Experimentally, ZnSe0.5Te0.5 (alloy, F-43m) has a band gap of 2.3 eV. Calculations on Zn2SeTe in Pm with HSE06@PBE yield a calculated Eg (direct) of 1.869 eV.
Calculations on GeTiO4 in P321, No. 150 (lattice fixed to that of GeSiO4) with PBEsol yield a calculated Eg (direct) of 3.542 eV.
Calculations on ordered Mg0.375Zn0.625O in Pm, No. 6 with WC yield a calculated Eg (direct) of 1.394 eV.
Calculations on Sn3Sr2BaO9 in P-3m1, No. 164 with HSE06@PBE yield a calculated Eg (direct) of 3.221 eV.